Computed values

## Ag1 La3 Se7 Sn1 (space group P6₃)
r2SCAN+rVV10 results
average on-site IFC (Ag): 83 N/m
average on-site IFC (La): 95 N/m
average on-site IFC (Sn): 203 N/m
average on-site IFC (Se): 100 N/m

## Gd3 O6 Sc1 (space group Cmc2₁)
r2SCAN results
average on-site IFC (Gd): 227 N/m
average on-site IFC (Sc): 302 N/m
average on-site IFC (O): 160 N/m

## KYO2 (space group R-3m)
r2SCAN results
average on-site IFC (K): 53 N/m
average on-site IFC (Y): 236 N/m
average on-site IFC (O): 129 N/m

## Au1 Pt2 S4 (space group P2/m)
r2SCAN results
average on-site IFC (Pt): 303 N/m
average on-site IFC (Au): 54 N/m
average on-site IFC (S): 178 N/m

## Au1 O2 Sc1 (space group R3̄m)
r2SCAN results
average on-site IFC (Au): 167 N/m
average on-site IFC (Sc): 223 N/m
average on-site IFC (O): 203 N/m

## Al6 Cd4 O12 S1 (space group I4̄3m)
r2SCAN results
average on-site IFC (Cd): 134 N/m
average on-site IFC (Al): 468 N/m
average on-site IFC (O): 287 N/m
average on-site IFC (S): 121 N/m

## GdBO3 (space group C2/c)
r2SCAN results
average on-site IFC (Gd): 227 N/m
average on-site IFC (B): 470 N/m
average on-site IFC (O): 300 N/m

## Cl1 Dy1 O3 Ti1 (space group C2/m)
r2SCAN results
average on-site IFC (Dy): 228 N/m
average on-site IFC (Ti): 352 N/m
average on-site IFC (O): 218 N/m
average on-site IFC (Cl): 67 N/m

## Mn1 Se4 Zn3 (space group P4̄3m)
r2SCAN results
average on-site IFC (Zn): 87 N/m
average on-site IFC (Mn): 118 N/m
average on-site IFC (Se): 116 N/m

## Nb5 P4 Pd4 (space group I4/m)
r2SCAN results
average on-site IFC (Nb): 179 N/m
average on-site IFC (Pd): 155 N/m
average on-site IFC (P): 196 N/m

## Cr2 S3 (space group P3̄1c)
r2SCAN results
average on-site IFC (Cr): 180 N/m
average on-site IFC (S): 155 N/m

## As2 Rb2 S6 Zr1 (space group P3̄)
r2SCAN+rVV10 results
average on-site IFC (Rb): 32 N/m
average on-site IFC (Zr): 162 N/m
average on-site IFC (As): 187 N/m
average on-site IFC (S): 113 N/m

## TiVO4 (space group C2/m)
r2SCAN+U results
average on-site IFC (Ti): 342 N/m
average on-site IFC (V): 448 N/m
average on-site IFC (O): 230 N/m

## Mg31 O32 Zn1 (space group Pm3̄m)
r2SCAN results
average on-site IFC (Mg): 193 N/m
average on-site IFC (Zn): 154 N/m
average on-site IFC (O): 200 N/m

## YbBr2 (space group Pbca)
r2SCAN+rVV10 results
average on-site IFC (Yb): 70 N/m
average on-site IFC (Br): 59 N/m

## In2 O6 W1 (space group P4₂/mnm)
r2SCAN results
average on-site IFC (In): 258 N/m
average on-site IFC (W): 545 N/m
average on-site IFC (O): 218 N/m

## Mn2InCr3Se8 (space group R-3m)
r2SCAN results
average on-site IFC (Mn): 97 N/m
average on-site IFC (In): 120 N/m
average on-site IFC (Cr): 157 N/m
average on-site IFC (Se): 120 N/m

## S4 Sr1 Y2 (space group Pnma)
r2SCAN results
average on-site IFC (Sr): 64 N/m
average on-site IFC (Y): 138 N/m
average on-site IFC (S): 101 N/m

## SrAg2SnS4 (space group I222)
r2SCAN results
average on-site IFC (Ag): 57 N/m
average on-site IFC (Sr): 37 N/m
average on-site IFC (Sn): 236 N/m
average on-site IFC (S): 110 N/m

## Ga3 O7 V1 (space group R3m)
r2SCAN results
average on-site IFC (Ga): 294 N/m
average on-site IFC (V): 859 N/m
average on-site IFC (O): 269 N/m

## S1 Sc1 Se1 (space group C2/m)
r2SCAN results
average on-site IFC (Sc): 121 N/m
average on-site IFC (Se): 114 N/m
average on-site IFC (S): 111 N/m

## Ga2Te3 (space group I41md)
r2SCAN+rVV10 results
average on-site IFC (Ga): 129 N/m
average on-site IFC (Te): 106 N/m

## Cl3 Cs1 V1 (space group P6₃/mmc)
r2SCAN+U+rVV10 results
average on-site IFC (Cs): 26 N/m
average on-site IFC (V): 159 N/m
average on-site IFC (Cl): 73 N/m

## Ca6 Nb1 O8 (space group Fm3̄m)
r2SCAN results
average on-site IFC (Ca): 144 N/m
average on-site IFC (Nb): 371 N/m
average on-site IFC (O): 134 N/m

## Cd1 O5 Zn4 (space group I4̄m2)
r2SCAN results
average on-site IFC (Cd): 160 N/m
average on-site IFC (Zn): 170 N/m
average on-site IFC (O): 192 N/m

## Ag2 Ca1 O4 (space group I4₁/a)
r2SCAN results
average on-site IFC (Ag): 401 N/m
average on-site IFC (Ca): 96 N/m
average on-site IFC (O): 194 N/m

## O4 Si1 V2 (space group Fd3̄m)
r2SCAN+U results
average on-site IFC (V): 247 N/m
average on-site IFC (Si): 660 N/m
average on-site IFC (O): 287 N/m

## C₃H₅Cl₃MnN₂ (space group C2/c)
r2SCAN+rVV10 results
average on-site IFC (Mn): 86 N/m
average on-site IFC (C): 840 N/m
average on-site IFC (N): 892 N/m
average on-site IFC (H): 229 N/m
average on-site IFC (Cl): 60 N/m

## Al1 Be1 H1 O5 Si1 (space group P2₁/c)
r2SCAN results
average on-site IFC (Be): 267 N/m
average on-site IFC (Al): 335 N/m
average on-site IFC (H): 286 N/m
average on-site IFC (Si): 748 N/m
average on-site IFC (O): 379 N/m

## Cu2 Mg1 Se2 (space group R3̄m)
r2SCAN results
average on-site IFC (Cu): 50 N/m
average on-site IFC (Mg): 70 N/m
average on-site IFC (Se): 107 N/m

## Ba3 S1 Se2 (space group P3̄m1)
r2SCAN+rVV10 results
average on-site IFC (Ba): 70 N/m
average on-site IFC (Se): 61 N/m
average on-site IFC (S): 57 N/m

## Cl5 Mn2 Rb1 (space group Cmcm)
r2SCAN+U+rVV10 results
average on-site IFC (Rb): 40 N/m
average on-site IFC (Mn): 81 N/m
average on-site IFC (Cl): 62 N/m